DFT results

According to DFT (PBEsol), tetragonal NaInO (No. 123) ((001) plane strained biaxially by -0.5%) has a strain component in the direction normal to (001) of 0.103 %.

At the DFT (PBE) level, tetragonal Cu2ZrHfSi4 (No. 99) ((001) plane strained biaxially by +1%) shows a strain component in the direction normal to (001) of -0.928 %.

According to DFT (PBE), tetragonal Pt4Ru (No. 139) ((001) plane strained biaxially by +1.5%) has a strain component in the direction normal to (001) of -1.726 %.

At the DFT (PBEsol) level, tetragonal AgMn3N (No. 115) ((001) plane strained biaxially by +2%) shows a strain component in the direction normal to (001) of -1.088 %.